Within r2SCAN+U, the (10-17) surface of alpha-NaFeO2 in R-3m (ending in half a plane of Na over O) is found to have an occupied surface-state energy referenced to the valence band top of 0.64 eV and a direction-averaged surface stress (tensile positive) of 1.2 N/m.
A (010) slab of Al2SrSiO3N2 in P212121 (N (out of AlN) termination above Al (out of AlN), Sr, O, AlON, SiO, SiO, AlON, O, Sr, AlN, AlN and Sr) was studied in DFT (r2SCAN), where its occupied surface-state energy referenced to the valence band top equals 1.04 eV, its offset of the empty surface band minimum below the bulk CBM equals 0.87 eV and its direction-averaged surface stress (tensile positive) equals -0.5 N/m.
A (100) slab of SrMo3O14P2 in P21/m (Sr termination above O) was studied in r2SCAN+U, where its occupied surface-state energy referenced to the valence band top equals 0.38 eV, its offset of the empty surface band minimum below the bulk CBM equals 0.16 eV and its direction-averaged surface stress (tensile positive) equals -0.2 N/m.
A (001) slab of Ti2CuLa5O7S5 in Pnma (S termination above a half layer of La, LaS and O) was studied in DFT (r2SCAN), where its occupied surface-state energy referenced to the valence band top equals 0.45 eV, its offset of the empty surface band minimum below the bulk CBM equals 0.21 eV and its direction-averaged surface stress (tensile positive) equals 0.7 N/m.
The (10-11) surface of ScAlTeO6 in P-31c (ending in half a plane of ScO2 over Al) was studied in DFT (r2SCAN), where its occupied surface-state energy referenced to the valence band top equals 0.44 eV, its offset of the empty surface band minimum below the bulk CBM equals 0.24 eV and its direction-averaged surface stress (tensile positive) equals -0.3 N/m.
A (001) slab of NaH4PO8S in P21 (O termination above Na) was studied in r2SCAN+rVV10, where its occupied surface-state energy referenced to the valence band top equals 0.28 eV and its direction-averaged surface stress (tensile positive) equals 0.0 N/m.
The (110) surface of BaAl2Si3O4N4 in Cmc21 (ending in Ba over N) was studied in DFT (r2SCAN), where its occupied surface-state energy referenced to the valence band top equals 0.29 eV, its offset of the empty surface band minimum below the bulk CBM equals 0.69 eV and its direction-averaged surface stress (tensile positive) equals -0.7 N/m.
Within DFT (r2SCAN), a (001) slab of CuLaCaSe2S in Cmcm (a half layer of CaCuS termination above Se) is found to have an occupied surface-state energy referenced to the valence band top of 0.51 eV and a direction-averaged surface stress (tensile positive) of 0.0 N/m.
The (010) surface of SrNb2O6 in C2/m (ending in SrNb2O6 over SrNb2O6) was studied in DFT (r2SCAN), where its occupied surface-state energy referenced to the valence band top equals 0.45 eV and its direction-averaged surface stress (tensile positive) equals 1.3 N/m.
Within DFT (r2SCAN), a (100) slab of AlBa3O4F in Pnma (O (out of OF) termination above F (out of OF), 2 Ba, Al, 2 O, Ba, O, O, Ba, 2 O, Al, 2 Ba, OF, OF and 2 Ba) is found to have an occupied surface-state energy referenced to the valence band top of 0.28 eV, an offset of the empty surface band minimum below the bulk CBM of 1.51 eV and a direction-averaged surface stress (tensile positive) of -0.3 N/m.
Within r2SCAN+rVV10, the (101) surface of RbBaTaS4 in Pnma (ending in 2 S over Rb) is found to have an occupied surface-state energy referenced to the valence band top of 0.23 eV, an offset of the empty surface band minimum below the bulk CBM of 0.20 eV and a direction-averaged surface stress (tensile positive) of 0.4 N/m.
A (001) slab of CsNaMoO4·2H2O in P212121 (O termination above O and H) was studied in DFT (r2SCAN), where its occupied surface-state energy referenced to the valence band top equals 0.46 eV and its direction-averaged surface stress (tensile positive) equals 0.2 N/m.
Within DFT (r2SCAN), a (001) slab of Mo2MgO7 in P21/c (O termination above O and MgO2) is found to have an occupied surface-state energy referenced to the valence band top of 0.17 eV and a direction-averaged surface stress (tensile positive) of 0.9 N/m.
Within DFT (r2SCAN), a (001) slab of tetragonal ErLiO2 (O termination above LiEr) (remark: 4f levels left out) is found to have an occupied surface-state energy referenced to the valence band top of 0.43 eV, an offset of the empty surface band minimum below the bulk CBM of 1.32 eV and a direction-averaged surface stress (tensile positive) of 0.7 N/m.
A (0001) slab of AlInBa2O5 in P63/mmc (a half layer of BaO termination above Al) was studied in DFT (r2SCAN), where its occupied surface-state energy referenced to the valence band top equals 0.24 eV and its direction-averaged surface stress (tensile positive) equals 0.2 N/m.
Within r2SCAN+rVV10, a (102) slab of GdBa2Cl7 in P21/c (2 Cl termination above Cl) is found to have an occupied surface-state energy referenced to the valence band top of 0.13 eV and a direction-averaged surface stress (tensile positive) of 0.5 N/m.
The (010) surface of La2ScRhO6 in P21/c (ending in 2 O over La) was studied in DFT (r2SCAN), where its occupied surface-state energy referenced to the valence band top equals 0.11 eV, its offset of the empty surface band minimum below the bulk CBM equals 0.96 eV and its direction-averaged surface stress (tensile positive) equals 0.4 N/m.
A (10-10) slab of Pr2O2Se in P-3m1 (a half layer of Se termination above PrO) was studied in DFT (r2SCAN) (remark: 4f levels left out), where its occupied surface-state energy referenced to the valence band top equals 0.15 eV and its direction-averaged surface stress (tensile positive) equals -0.2 N/m.
Within DFT (r2SCAN), a (0001) slab of Ga2SrSb2O7 in R32 (a half layer of O termination above Sb) is found to have an occupied surface-state energy referenced to the valence band top of 0.69 eV and a direction-averaged surface stress (tensile positive) of 0.3 N/m.
Within r2SCAN+rVV10, the (10-2) surface of C6H16Ag2Cl4N2 in P21/c (ending in 2 H (out of 3 H) over C, H (out of 3 H) and Cl) is found to have an occupied surface-state energy referenced to the valence band top of 0.18 eV and a direction-averaged surface stress (tensile positive) of -0.1 N/m.
A (102) slab of MgGaO4B in Pnma (MgGa termination above MgGaO8) was studied in DFT (r2SCAN), where its occupied surface-state energy referenced to the valence band top equals 0.33 eV and its direction-averaged surface stress (tensile positive) equals 0.4 N/m.
The (011) surface of Mg(ClO4)2 in P21/c (ending in O over half a plane of O, Cl and 2 O) was studied in DFT (r2SCAN), where its occupied surface-state energy referenced to the valence band top equals 1.18 eV and its direction-averaged surface stress (tensile positive) equals 0.2 N/m.
A (01-12) slab of In2C3N6 in R-3c (N termination above C) was studied in DFT (r2SCAN), where its occupied surface-state energy referenced to the valence band top equals 0.10 eV and its direction-averaged surface stress (tensile positive) equals 0.4 N/m.
Within DFT (r2SCAN), the (010) surface of Sr2GdSbO6 in P21/c (ending in O over O and SrO) is found to have an occupied surface-state energy referenced to the valence band top of 0.59 eV, an offset of the empty surface band minimum below the bulk CBM of 1.12 eV and a direction-averaged surface stress (tensile positive) of 0.6 N/m.
A (11-20) slab of Sr6YFeB6O18 in R-3 (SrO termination above Sr) was studied in r2SCAN+U, where its occupied surface-state energy referenced to the valence band top equals 0.29 eV and its direction-averaged surface stress (tensile positive) equals 0.6 N/m.
Within DFT (r2SCAN), a (110) slab of beta-SiB3 (B termination above 2 B) is found to have an occupied surface-state energy referenced to the valence band top of 0.22 eV, an offset of the empty surface band minimum below the bulk CBM of 0.15 eV and a direction-averaged surface stress (tensile positive) of -1.3 N/m.
Within DFT (r2SCAN), a (010) slab of Na2CrO4·4H2O in P21/c (OH termination above H) is found to have an occupied surface-state energy referenced to the valence band top of 0.62 eV, an offset of the empty surface band minimum below the bulk CBM of 0.12 eV and a direction-averaged surface stress (tensile positive) of 0.1 N/m.
A (100) slab of BaC4O4 in I4/mcm (2 O termination above 2 C) was studied in DFT (r2SCAN), where its occupied surface-state energy referenced to the valence band top equals 0.20 eV and its direction-averaged surface stress (tensile positive) equals 0.0 N/m.
Within DFT (r2SCAN), a (102) slab of chalcopyrite BeSiN2 (BeSiN2 termination above BeSiN2) is found to have an occupied surface-state energy referenced to the valence band top of 1.51 eV, an offset of the empty surface band minimum below the bulk CBM of 0.56 eV and a direction-averaged surface stress (tensile positive) of -0.6 N/m.
Within DFT (r2SCAN), a (101) slab of zircon-type VHoO4 (Ho termination above 2 O) (remark: 4f levels left out) is found to have an occupied surface-state energy referenced to the valence band top of 0.23 eV and a direction-averaged surface stress (tensile positive) of -0.2 N/m.
Within DFT (r2SCAN), the (100) surface of La3InO6 in Cmc21 (ending in half a plane of O over La, half a plane of O and LaInO2) is found to have an occupied surface-state energy referenced to the valence band top of 0.29 eV and a direction-averaged surface stress (tensile positive) of -0.1 N/m.
Within r2SCAN+rVV10, a (210) slab of MnMg4Te4Se in I-4 (Mg termination above Mg2MnTe4Se) is found to have an occupied surface-state energy referenced to the valence band top of 0.17 eV, an offset of the empty surface band minimum below the bulk CBM of 0.10 eV and a direction-averaged surface stress (tensile positive) of 0.2 N/m.